Calculated properties

Calculations on SrCuOSe (space group #63) with r²SCAN+rVV10 yield a near-Fermi-level density of states (DOS, window half-width ≈ 0.2 eV) of 0.216 states/eV per atom. Calculations on CTiO4 (space group I41/amd) with GGA-PBE yield a volume of 9 Å³/atom. Calculations on ordered Ta0.5Nb1.5CN (space group #12) (+4.5% (100) biaxial strain) with SevenNet-0 (machine-learned potential) yield a volume of 12 Å³/atom. With PBE+U, we obtain for FeNb2VO8 (space group #44) a formation energy from the elements of -2.7 eV/atom.